{"formula": "MoxSn1−xNi3 (x = 0.5)", "sg": "Pmmn", "case": "chemically disordered alloy", "xc": "DFT-r2SCAN", "mean atomic volume [Å3/atom]": 12.0}
{"formula": "C3H4KN7O", "sg": "P21", "case": "(100) surface, ending in half a plane of N over N, K, half a plane of N and N, from the bulk band edges", "xc": "r2SCAN+rVV10", "ionization potential (IP) [eV]": 6.02}
{"formula": "kyanite (Al2SiO5)", "case": "(100) surface plane, O (out of AlO) termination above Al (out of AlO) and O, from the bulk band edges", "xc": "DFT-HSE06", "ionization potential (IP) [eV]": 9.29}
{"formula": "Ti3CO2", "sg": "Fddd", "case": "(111) surface, ending in TiO over O", "xc": "DFT-r2SCAN", "specific surface energy [J/m²]": 1.84}